Computed values

1. trigonal SnZr2S5Se (space group No. 156): PET-OMAD-S+D3(BJ) (machine-learned potential) volume 21.0 Å³/atom
2. monoclinic ordered CdSiP1.5Sb0.5 (space group No. 5): r2SCAN volume 23.3 Å³/atom
3. hexagonal YIr intermetallic (space group No. 194): HISS (remark: doubtful: it relaxed to a cell whose proportions differ from the given one's by over 8%) calculated band gap 0.00 eV
4. tetragonal MoPtZn intermetallic (space group No. 99): HISS+SOC volume 14.6 Å³/atom